{"formula": "Ta7Pt", "sg": "I4/mmm", "case": "-1.5% uniaxial strain along [100]", "xc": "HSE06", "lowest q = 0 optical phonon frequency ν_opt (minus sign if imaginary) [cm^-1]": 97.19}
{"formula": "Ba2SrCl6", "sg": "P-62m", "case": "+3% shear strain between [1-100] and [0001]", "xc": "r2SCAN", "remark": "without LO-TO splitting", "ω_max(Γ) [cm^-1]": 229}
{"formula": "Ir3In2Al", "sg": "P4/mmm", "xc": "r2SCAN", "heat of formation [eV/atom]": -0.43}
{"formula": "PtCu4", "sg": "#87", "xc": "HSE06", "volume per atom [Å³ per atom]": 12.7}
{"formula": "Ba2PtSi", "sg": "#160", "xc": "OFR2", "D(E) averaged from about 0.2 eV below to about 0.2 eV above EF [states/eV per atom]": 0.757, "mean Fermi velocity ⟨vF⟩ [10⁵ m/s]": 2.742}
{"formula": "Pd4Ge", "sg": "P2/m", "xc": "optB86b-vdW", "calculated VBM–CBM gap [eV]": 0.00}
{"formula": "In4Al2AsSb5", "sg": "#156", "case": "+2% biaxial strain parallel to (0001)", "xc": "HSE06", "volume per atom [Å³ per atom]": 32.9}
{"formula": "Ti4WPd3", "sg": "#123", "xc": "PET-MAD-S 1.6 (machine-learned potential)", "remark": "without LO-TO splitting", "ω_max(Γ) [cm^-1]": 281}
{"formula": "YTi2Ge2", "sg": "#139", "xc": "HSE06", "heat of formation [eV/atom]": -0.75}
{"formula": "AuZn", "sg": "P-6m2", "case": "on the lattice of AuAl", "measured": "unstrained AuZn (CsCl type, Pm-3m): band gap 0 eV (a metal, no gap)", "xc": "WC", "calculated VBM–CBM gap [eV]": 0.00}
{"formula": "AgZr2Al", "sg": "#123", "xc": "HSE06", "remark": "doubtful: it includes the strain energy of another functional's geometry", "heat of formation [eV/atom]": -0.27}
{"formula": "rock-salt TiC", "sg": "#225", "case": "uniaxially strained by +1% along [110]", "xc": "TPSS", "D(E) averaged from about 0.2 eV below to about 0.2 eV above EF [states/eV per atom]": 0.148, "energy relative to the unstrained structure [meV/atom]": 1.002, "axial stress under uniaxial loading (tensile positive) [GPa]": 4.208}
{"formula": "Mg3Y3PdSi2", "sg": "#189", "xc": "GAM", "volume per atom [Å³ per atom]": 21.0}
{"formula": "Si7C", "sg": "#38", "case": "-3% (010) biaxial strain, out-of-plane dimension fixed", "xc": "PBEsol", "mean NN distance [Å]": 2.102, "shortest bond length from Si to its first coordination sphere [Å]": 1.950, "longest Si bond length in the first coordination shell [Å]": 2.338}
{"formula": "CaNi3Zn2", "sg": "P6/mmm", "xc": "r2SCAN", "density ρ [g/cc]": 6.607, "mean NN distance [Å]": 2.512, "unit-cell edge length a [Å]": 5.119, "cell length c [Å]": 3.841, "average nearest-neighbor distance at the 6-coordinate Zn site [Å]": 2.423}
{"formula": "LaTaN2S", "sg": "P4mm", "xc": "PET-OMat-S (machine-learned potential)", "remark": "without LO-TO splitting", "ω_max(Γ) [cm^-1]": 575}